First-principles data

Q: What does DFT-HSE06 give for wurtzite GaN with 41.7% Er on the cation sublattice (fully relaxed, single Ga<sub>28</sub>Er<sub>20</sub>N<sub>48</sub> SQS, single domain) (remark: not checked against measurements)?
A: The elastic stiffness coefficient c11 (Voigt notation) is 228 GPa, the elastic stiffness coefficient c12 (Voigt notation) is 120 GPa, the elastic stiffness coefficient c13 (Voigt notation) is 116 GPa, the elastic stiffness coefficient c33 (Voigt notation) is 192 GPa and the elastic stiffness coefficient c44 (Voigt notation) is 64 GPa.

Q: What does rev-vdW-DF2 give for CHCO on Ir(211)?
A: The shortest adsorbate-to-substrate C–Ir bond distance is 2.07 angstrom, the shortest adsorbate-to-substrate O–Ir bond distance is 2.10 angstrom, the C-H bond length of the adsorbed species is 1.10 angstrom, the carbon–carbon bond length in the adsorbate is 1.45 angstrom and the C-O bond length of the adsorbed species is 1.29 angstrom.

Q: What does HSE06 on r2SCAN geometries give for an In atom (bonded to 6 O; 2.82 Å from the defect) at interstitial H (charge +1; as a hydroxyl; nearest metals Zn at 2.5 Å, Zn at 2.6 Å, In at 2.7 Å, In at 2.8 Å and Ga at 2.9 Å) in amorphous In-Ga-Zn oxide (In:Ga:Zn = 1:1:2) (remark: such values missed their lab check, which had only other elements; a learned potential made the glass; includes a lasting rearrangement of the glass)?
A: The ¹¹⁵In C_Q is 197 MHz.

Task: estimate the r2SCAN on r2SCAN+rVV10 geometries result for a surface Ru atom (bonded to H and 9 Ru; level with the adsorbate-free surface's top heavy atom; one of 3 alike) beside adsorbed atomic H on pristine ruthenium (0001) substrate (adsorbed at a surface density of 0.99 × 10¹⁴ per cm²).
Answer: Bader effective charge of ruthenium in the ground state 0.02 e and final-state Bader charge of Ru, including the core-hole charge -0.26 e

Q: What does HSE06 ΔSCF on r2SCAN+rVV10 geometries give for an Al atom (in AlClHO; bonded to O and Cl, and to 3 O of the surface) of the adsorbed product of the step O-AlCl2* + H2O → O-AlCl(OH)* + HCl (earlier: AlCl3 monomer binds at O-H and loses Cl as HCl) on hydroxylated α-Al<sub>2</sub>O<sub>3</sub>(0001) (15.3 bridging OH/nm²) (adsorbed at a surface density of 0.73 × 10¹⁴ per cm²) (remark: its lab check passed, but had no case like this; its calibration, in a metal, may not carry over; the product may have lower forms)?
A: The Al 2p3/2 BE (vs. E<sub>vac</sub> of the adsorbate-free surface, one-point calibration to experiment) is 78.16 eV.

Q: What does ωB97M-V//r2SCAN+rVV10 give for the reaction O-H* + HfCp(NMe2)3 → O-Hf(C5H5)(NMe2)2* + HNMe2 (HfCp(NMe2)3 = (cyclopentadienyl)tris(dimethylamido)hafnium) on β-Si3N4(0001) with 6.0 OH and 6.0 NH per nm² (1.50 nm² cell) (remark: not checked against measurements; the gaseous product is hardly bound there; the slab has a lower form)?
A: The reaction energy with the products still adsorbed, referenced to the separated reactants is -1.70 eV.

Task: estimate the DFT-r2SCAN result for a (33-61) twin in TaN (WC prototype).
Answer: distance from the center of the largest interstitial hole to the nearest nucleus 2.15 angstrom

Task: estimate the rev-vdW-DF2 result for N adatom on Si-terminated NiSi<sub>2</sub>(111).
Answer: shortest adsorbate-to-substrate N–Si bond distance 1.76 angstrom and shortest adsorbate-to-substrate N–Ni bond distance 2.09 angstrom

Q: What does PBEsol on HSE06 geometries give for the Fe<sub>i</sub> defect in zinc-blende SiGe (an ordered alloy, charge +1, spin 3/2, about C3v symmetry, nucleus: Si with 4 Ge at 2.38 to 2.44 Å and 1 Fe at 2.50 Å, 2.5 Å from the atom with the most spin)?
A: The atomic spin population (Voronoi partitioning) is 0.038 electrons.

Task: estimate the DLPNO-CCSD(T)/CBS//B3LYP-D4 plus ωB97M-V/SMD solvation result for the aqueous cleavage of the Si-O bond of Si(OH)2F-OSi(OH)3 (a cluster model of SiO2) by HF with H3O⁺ (3 further explicit waters, etchant at 1 mol/L, its parts already together, associative path) (remark: this method missed its lab check; the change with temperature is unreliable).
Answer: log₁₀(k<sub>TST</sub>/s⁻¹) per bond (80 °C, [preassociated etchant] = 1 M) 4.0

Task: estimate the LAK on r2SCAN geometries result for a Ga atom (bonded to 4 O at 1.80 to 1.89 Å) (the lower in coupling of 2 such) in a-Ga<sub>2</sub>O<sub>3</sub> (defect-free, melt-quenched sample 3) (remark: such values missed their lab check; a learned potential made the glass).
Answer: C_Q (e²qQ/h) of ⁷¹Ga -18.8 MHz

Q: What does CCSD(T)//PBE0-D3(BJ) give for the gas-phase reaction SiH3(OSiH3) → SiH2(OSiH3) + H?
A: The bond dissociation enthalpy, ΔH_298 is 390.1 kJ mol⁻¹.

Q: What does rev-vdW-DF2 give for the reaction Rh(cod)(Cp)* → Rh(cod)* + (Cp)* on Rh(111) (cod: 1,5-cyclooctadiene) (remark: this method puts whole depositions too far uphill)?
A: The reaction energy relative to isolated adsorbed species, without coadsorbate interactions is -2.05 eV.

Task: estimate the PBE0-D3(BJ)//ωB97X-D3(BJ) result for the gas-phase dissociative ionization e⁻ + SiF(NMe2)3 → SiF(NMe2)2 + NMe2⁺ + 2 e⁻ (remark: not checked against measurements; a ground state's spin is unsure; the ion is taken intact, though it has a lower isomer).
Answer: 0 K thermochemical threshold energy 12.80 eV

Q: What does RPBE//rev-vdW-DF2 give for MoO<sub>2</sub> on Si/Mo(110) at an Si precoverage of 16.9 atoms/nm² (A = 1.12 nm²) (remark: the same calculation in rev-vdW-DF2 missed its lab check on clean surfaces)?
A: The E<sub>ads</sub> (negative if bound) is -3.85 eV.

Task: estimate the DFT-HSE06 result for the B<sub>i</sub> defect in cadmoselite (CdSe) (remark: a lower state may be missing; this method missed its lab check).
Answer: highest stable charge state 3 e and lowest charge state that is stable 0.00 e